DFT results

r²SCAN gives ScB2O4F (space group Amm2) an average volume per atom of 11.1 Å³/atom.

HSE06 gives PrAsTe (space group Pnma) (remark: 4f levels left out) a calculated band gap of 0.42 eV.

r2SCANh gives Ba2CoRuO6 (space group P63mc) an E_f of -2.10 eV per atom.

r²SCAN predicts that Cu6NiS7 (space group R3) has a net magnetic moment μ of 0.06 μB per atom.

In the lab, SnO (P4/nmm) shows a density of 6.45 g/cm³ (tetragonal, 298 K) and a cohesive energy of 4.3188 eV per atom (tetragonal, 0 K). r2SCAN+rVV10 gives alpha-SnO (space group P4/nmm) a theoretical density of 6.52 g/cc, a signed distance to the hull of all other phases (positive above) of 39 meV/atom and a cohesive energy (E_coh) of 4.58 eV per atom.

HSE06 gives KVCl3 (space group P63/mmc) a calculated minimum direct band gap of 4.40 eV.

HSE06+D3 predicts that WO2F2 (space group Pmc21) has an E_f of -2.34 eV per atom.

Experiment gives KCl (NaCl type, Fm-3m) an electronic permittivity of 2.19 (optical frequency). r²SCAN predicts that CsCl-type KCl has an ε_elec from r2SCAN of 2.53.

r2SCAN+rVV10 gives Be11C4N2 (space group R-3m) a calculated band gap of 1.32 eV.

r²SCAN gives Y2Fe6Co9Ni2 (space group R-3m) a maximum local magnetic moment of 2.86 μB, a magnetization of 1.50 T, a modulus of the electron spin polarization P(E_F) of 64 % and a ferromagnetic stabilization energy relative to the lowest competing magnetic order of 163.4 meV per magnetic atom.

HSEsol predicts that KSnP (space group P3m1) has a calculated minimum direct band gap of 1.56 eV, a theoretical density of 3.62 g/cc and a signed distance to the hull of all other phases (positive above) of 13 meV/atom.

r²SCAN gives TaVC2 (space group P63/mmc) a theoretical density of 10.57 g/cc, a signed distance to the hull of all other phases (positive above) of 76 meV/atom, a cohesive energy (E_coh) of 7.54 eV per atom and an electronic density of states at the Fermi level N(E_F) of 0.20 per eV per atom.

r²SCAN gives PtSb2 (space group Pnnm) a net magnetic moment μ of 0.00 μB per atom.

HSE06 gives Sr2YNbO6 (space group P21/c) an E_f of -3.21 eV per atom.

r²SCAN gives Zr2N (space group P2/m) an E_f of -1.33 eV per atom.

r²SCAN predicts that Cu5Mn4F18 (space group C2) (remark: the magnetic order is undecided) has a maximum local magnetic moment of 4.14 μB and a ferromagnetic stabilization energy relative to the lowest competing magnetic order of -11 meV per magnetic atom.

r²SCAN gives EuSi(PO4)2 (space group R-3) an E_f of -2.75 eV per atom.

G₀W₀@r2SCAN predicts that ordered Cs0.5Rb0.5H (space group R-3m) has a calculated smallest vertical QP gap minus fundamental QP gap (G₀W₀ without e–h interaction) of 0.04 eV.

r²SCAN gives CsHgCl3 (space group I4/mcm) a calculated band gap of 1.08 eV.

PBE predicts that Mo2IrB6 (space group Cmcm) has an average volume per atom of 9.4 Å³/atom.

r²SCAN gives GdRhC6 (space group R-3m) a theoretical density of 5.91 g/cc, a signed distance to the hull of all other phases (positive above) of 27 meV/atom, a cohesive energy (E_coh) of 7.07 eV per atom and an electronic density of states at the Fermi level N(E_F) of 0.20 per eV per atom.

r2SCAN+rVV10 predicts that Ag3BiS3 (space group P-1) has an average volume per atom of 21.6 Å³/atom.

r²SCAN gives ordered Cs1.5Na0.5PdH2 (space group Cmcm) an average volume per atom of 24.0 Å³/atom.

PBEsol gives HfTi4In5 (space group P4/m) an average volume per atom of 18.9 Å³/atom.

r²SCAN gives Y2TiB4N (space group P63/mmc) a shear modulus of 178 GPa and a Young's modulus E of 408 GPa.

r²SCAN gives TaIrGe (space group F-43m) a theoretical density of 13.82 g/cc, a signed distance to the hull of all other phases (positive above) of -190 meV/atom and a cohesive energy (E_coh) of 7.02 eV per atom.

HSE06 predicts that BiCl3 (space group P-1) has a calculated band gap of 4.10 eV.

HSE06 predicts that ordered In0.5Al0.5Cl2 (space group P21/c) has a calculated band gap of 4.84 eV.

r²SCAN predicts that Na2Ho3F11 (space group P1) has an E_f of -4.11 eV per atom.

PBE predicts that antiperovskite Ca3GeN has a theoretical density of 3.07 g/cc, a signed distance to the hull of all other phases (positive above) of -17 meV/atom, a cohesive energy (E_coh) of 3.68 eV per atom and an electronic density of states at the Fermi level N(E_F) of 0.87 per eV per atom.

r²SCAN predicts that MgTiTeO6 (space group P42nm) has a shear modulus of 102 GPa and a Young's modulus E of 258 GPa.

r²SCAN gives Sc6AmO12 (space group R-3) an E_f of -3.47 eV per atom.